We ran r²SCAN on tetragonal NiYSr2PO3 (P4/nmm, tetragonal) and found that its D_calc is 4.91 g/cm³, its energy relative to competing phases is 115 meV/atom, its E_coh is 5.53 eV per atom and its total DOS at the Fermi energy is 0.16 per eV per atom.
We ran HSEsol on Hg27PS26 (F-43m) and found that its D_calc is 7.73 g/cm³ and its energy relative to competing phases is 23 meV/atom.
When trigonal Mg3Si2Se6 (P-31c, trigonal) is calculated with r2SCAN+rVV10, the D_calc is 4.01 g/cm³, the energy relative to competing phases is 3 meV/atom and the E_coh is 3.88 eV per atom.
When RbNdW2O8 (C2/c) is calculated with r²SCAN, the D_calc is 7.16 g/cm³ and the energy relative to competing phases is -34 meV/atom.
When hexagonal Sc2O2S (P6_3/mmc, hexagonal) is calculated with r2SCAN+D4, the D_calc is 3.82 g/cm³ and the energy relative to competing phases is -43 meV/atom.
When trigonal VNiTe2 (P-3m1, trigonal) is calculated with r2SCAN+rVV10, the D_calc is 7.24 g/cm³, the energy relative to competing phases is 106 meV/atom, the E_coh is 4.00 eV per atom and the total DOS at the Fermi energy is 0.29 per eV per atom.
We ran r2SCANh on rhombohedral RuTi15S32 (R-3m, rhombohedral) and found that its D_calc is 3.29 g/cm³ and its energy relative to competing phases is 53 meV/atom.
When rhombohedral TiSnB2O6 (R3, rhombohedral) is calculated with r²SCAN, the D_calc is 4.05 g/cm³ and the E_coh is 6.21 eV per atom.
When orthorhombic Na2Rb3 (Fdd2, orthorhombic) is calculated with r2SCAN+rVV10, the D_calc is 1.50 g/cm³ and the E_coh is 0.91 eV per atom.
When CrIn3Al8Sb12 (P1) is calculated with r2SCAN+rVV10, the D_calc is 4.72 g/cm³, the energy relative to competing phases is 65 meV/atom, the E_coh is 3.29 eV per atom and the total DOS at the Fermi energy is 0.10 per eV per atom.
When monoclinic BaCaO4 (C2/m, monoclinic) is calculated with r2SCAN+rVV10, the D_calc is 4.54 g/cm³, the energy relative to competing phases is 88 meV/atom and the E_coh is 4.75 eV per atom.
When double perovskite CaSr2TeO6 is calculated with r²SCAN, the D_calc is 5.23 g/cm³, the energy relative to competing phases is -39 meV/atom and the E_coh is 5.12 eV per atom.
We ran HSE06+D3 on Sc15In16TiS48 (P1) and found that its D_calc is 3.83 g/cm³ and its energy relative to competing phases is 53 meV/atom.
When LiCd2InS4 (Cm) is calculated with r²SCAN, the D_calc is 4.07 g/cm³, the energy relative to competing phases is 21 meV/atom and the E_coh is 3.19 eV per atom.
When monoclinic CoY4Se3 (P2/c, monoclinic) is calculated with r²SCAN, the D_calc is 5.59 g/cm³, the energy relative to competing phases is 30 meV/atom and the E_coh is 5.15 eV per atom.
We ran r²SCAN on NiIrGa (C2/m) and found that its D_calc is 13.76 g/cm³, its energy relative to competing phases is 17 meV/atom, its E_coh is 5.16 eV per atom and its total DOS at the Fermi energy is 0.45 per eV per atom.
We ran r2SCAN+rVV10 on tetragonal Bi3Nd (I4/mmm, tetragonal) and found that its D_calc is 10.54 g/cm³, its energy relative to competing phases is 86 meV/atom and its total DOS at the Fermi energy is 0.57 per eV per atom.
When trigonal Pd6S (P-31c, trigonal) is calculated with r²SCAN, the D_calc is 10.38 g/cm³, the energy relative to competing phases is 4 meV/atom, the E_coh is 4.09 eV per atom and the total DOS at the Fermi energy is 0.57 per eV per atom.
We ran r2SCAN+rVV10 on orthorhombic GaCdAgTe3 (C222_1, orthorhombic) and found that its D_calc is 5.90 g/cm³, its energy relative to competing phases is 8 meV/atom and its E_coh is 2.87 eV per atom.
When rhombohedral Zr2Mg (R-3m, rhombohedral) is calculated with r²SCAN, the D_calc is 4.87 g/cm³, the energy relative to competing phases is 57 meV/atom, the E_coh is 4.32 eV per atom and the total DOS at the Fermi energy is 0.45 per eV per atom.
We ran r²SCAN on cubic GaTi3N (Pm-3m, cubic) and found that its D_calc is 5.51 g/cm³, its energy relative to competing phases is 111 meV/atom, its E_coh is 5.40 eV per atom and its total DOS at the Fermi energy is 0.82 per eV per atom.
When wurtzite ZnO (P63mc) (no spin) is calculated with r²SCAN, the D_calc is 5.70 g/cm³ and the E_coh is 3.77 eV per atom. Experimentally, ZnO (P63mc) has a density of 5.67 g/cm³ (298 K) and a cohesive energy of 3.78 eV per atom (printed per chemical bond, four bonds per atom pair).
We ran r²SCAN on orthorhombic TaCuRb2Se4 (Fddd, orthorhombic) and found that its D_calc is 4.81 g/cm³, its energy relative to competing phases is -11 meV/atom and its E_coh is 4.07 eV per atom.
When tetragonal Sr2GeN2 (P4_2/mbc, tetragonal) (NSP calculation) is calculated with r²SCAN, the D_calc is 4.91 g/cm³, the E_coh is 4.23 eV per atom and the total DOS at the Fermi energy is 0.032 per eV per atom.
When hollandite V4KO8 is calculated with r²SCAN, the D_calc is 4.28 g/cm³, the energy relative to competing phases is 12 meV/atom, the E_coh is 5.87 eV per atom and the total DOS at the Fermi energy is 0.36 per eV per atom.
We ran r²SCAN on cubic La4O (P-43m, cubic) (NSP calculation) and found that its D_calc is 5.38 g/cm³, its E_coh is 4.83 eV per atom and its total DOS at the Fermi energy is 1.643 per eV per atom.
When rhombohedral MnZn8Mg18O27 (R-3m, rhombohedral) is calculated with r²SCAN, the D_calc is 4.69 g/cm³, the energy relative to competing phases is 35 meV/atom and the E_coh is 4.77 eV per atom.
We ran r2SCAN+rVV10 on AgScSe2 (R3m) and found that its D_calc is 5.51 g/cm³, its energy relative to competing phases is 25 meV/atom and its E_coh is 4.46 eV per atom. Measurements on AgScSe2 (orthorhombic, AgErSe2 type, P212121) find a density of 5.33 g/cm³ (X-ray density).
When warwickite-type MgGaO4B is calculated with r²SCAN, the D_calc is 4.27 g/cm³, the energy relative to competing phases is -3 meV/atom and the E_coh is 5.74 eV per atom.
When Ba2ZnN2 (I4/mmm) is calculated with r²SCAN, the D_calc is 5.43 g/cm³, the energy relative to competing phases is -55 meV/atom and the E_coh is 3.64 eV per atom.
We ran r2SCAN+U on CrVO4-type TiPO4 (Cmcm, orthorhombic) and found that its D_calc is 3.50 g/cm³ and its energy relative to competing phases is -45 meV/atom.
When Nb3Te2 (I4/mmm) is calculated with vdW-DF-cx, the D_calc is 8.08 g/cm³, the energy relative to competing phases is -2 meV/atom and the total DOS at the Fermi energy is 0.52 per eV per atom.